Calculated properties

formula  symmetry  system  theory  remark  result
H-Ge(111) surface with each top Ge atom singly terminated  -  etch step (*Ge)GeH2Cl → *GeH + GeHCl(g) (GeHCl leaving), A_cell = 1.25 nm²  RPBE//r²SCAN+rVV10  r2SCAN+rVV10 missed its lab check on barriers; the saddle covers only part of the step  Ea 1.44 eV; overall activation barrier including desorption (largest uphill energy difference from any state to a later one) 1.44 eV
amorphous 1:2:1 indium-gallium-zinc oxide  -  Ga atom (bonded to 4 O; 3.67 Å from the defect) at an O vacancy holding one H (charge -1; as H on metal; the missing O was bonded to 1 In, 1 Ga and 1 Zn; nearest metals Ga at 1.6 Å, Zn at 1.7 Å, In at 2.5 Å, Zn at 3.2 Å and Ga at 3.2 Å)  LAK on r²SCAN geometries  such values missed their lab check; a learned potential made the glass; metals trap two of the electrons, and in HSE06 such forms are almost never as stable as charge +1  ⁷¹Ga C_Q -21.8 MHz
monoclinic HfO2  P21/c  vacancy of O next to interstitial H, on the O site with 3 Hf neighbours at a mean 2.08 Å, net spin 1 μB at charge +2 and 0 μB at charge +1, in a metastable form at charge +1  r²SCAN + one-dimensional multiphonon theory with HSE06 coupling  one charge is never the lowest (negative U); the pair isn't bound at some charges; other routes probably dominate; such values missed their lab check badly, and real capture can be far faster  σn (direct multiphonon, 300 K, q = +2) 2.6e-15 cm²
hexagonal La₂O₃  -  complex of an Al substitutional on La and an Y substitutional on La (Al(La)–Y(La)), charge -1, spin 1/2, about Cs symmetry, nucleus: La with 7 O at 2.34 to 2.74 Å, 6.64 Å from the atom with the most spin, mean of 2 alike  DD-PBE0 on HSE06 geometries  -  Voronoi spin population of the atom 0.004 electrons
AlSb  F-43m  interstitial B  hybrid DFT (HSE06)  a charge may not be stable; a lower state may be missing; a further charge may be stable; this method missed its lab check  lower limit of the stable charge states -2 e
InAlP₂ (P-4m2) with a substitutional Mg concentration of 3.4×10²⁰/cm³ (3.12% of In lattice sites)  -  long-range-ordered alloy, regularly spaced neutral dopants, constrained to the pristine r2SCAN cell, no SO coupling  TASK on r²SCAN geometries  not checked against measurements  hole–dopant scattering potential (rms matrix element × cell volume) for states 0.48 Å⁻¹ apart and 0.17 eV from the band edge 89 eV Å³
wurtzite GaN  P63mc  Ca on Ga's site next to a vacancy of N, charge +1, spin 1/2, about Cs symmetry, nucleus: Ca with 3 N at 2.21 to 2.25 Å, part of the defect, 3.21 Å from the atom with the most spin  PBEsol on HSE06 geometries  the isotropic part lacks core polarization  isotropic ⁴³Ca hyperfine coupling a -33.0 MHz; anisotropic ⁴³Ca hyperfine constant b (A∥ = a + 2b) -4.92 MHz
near-interfacial oxygen vacancy in the Al₂O₃/Si(001) system  -  6.7 Å into the amorphous Al2O3 from interface 2, the lower (001) face of Si against Al2O3, at a site bonded to 3 Al, Fermi level at the VBM of Si, against O2 molecules  DFT (r2SCAN)  one site in one model; not checked against measurements  E_form(q = +1) 5.81 eV; E_form(q = 0) 6.58 eV
low-cristobalite SiO₂(101) covered with OCH₃ at an areal density of 4.9 nm⁻²  -  O atom (in OH; bonded to H, and to C of the surface; accepting an H bond from O, donating an H bond to O) of reacted H2O (split into CH4O (with CH3 from the slab, with no bond to the surface) and H (on O)), areal coverage of 0.61 per square nanometer  r²SCAN ΔSCF on r²SCAN+rVV10 geometries  not checked against measurements; other products may be lower  O 1s CLS relative to O coordinated to 2 H in an isolated H₂O molecule -2.20 eV; initial-state O 1s chemical shift referenced to O bonded to 2 H atoms in the free H₂O molecule -0.14 eV; electronic relaxation part of the oxygen 1s XPS shift, referenced to O attached to 2 H in H₂O vapour -2.06 eV
cubic Mo₃Si (molybdenum silicide)  Pm-3n, No. 223  vacancy-mediated W diffusion, substituting for Mo, as a complex with a vacant Mo site  DFT (r2SCAN)  -  Bader charge on W in the most stable configuration 0.27 e; local magnetic moment on W in the most stable configuration 0 μB; ΔV_rel (ground state) -5.9 Å³; closest W-Mo contact in the lowest-energy structure 2.52 Å; closest W-Si contact in the lowest-energy structure 2.63 Å
ordered Hf₀.₅Zr₀.₅O₂  Pc, No. 7  complex of a C substitutional on O and a Si substitutional on Hf (C(O)–Si(Hf)), polar orthorhombic phase, Hf and Zr in alternate (001) planes, charge -1, spin 1/2, on the O site with 2 Hf and 2 Zr at a mean 2.19 Å, about C1 symmetry, nucleus: Hf with 6 O at 2.04 to 2.36 Å and 1 C at 2.35 Å, 2.35 Å from the atom with the most spin  DD-PBE0 on HSE06 geometries  this charge is never the stable one; the isotropic part lacks core polarization  ¹⁷⁷Hf isotropic hyperfine parameter a_iso 66.3 MHz; ¹⁷⁷Hf dipolar HFC A_dip (A∥ = A_iso + 2A_dip) 9.50 MHz
reaction Zr(N(CH3)2)3Cp(g) + Si2Cl6(g) + 4 H2(g) → ZrSi2(s) + 3 CH3NCH2(g) + 5/2 C2H4(g) + 6 HCl(g)  -  -  r²SCAN+rVV10//rev-vdW-DF2  this method missed its lab check, putting depositions too far uphill  reaction energy without zero-point or thermal corrections 9.08 eV; free energy change of the reaction at 200 °C, 1 bar of each gas 4.63 eV; free energy change of the reaction at 300 °C, 1 bar of each gas 3.75 eV; free energy change of the reaction at 400 °C, 1 bar of each gas 2.88 eV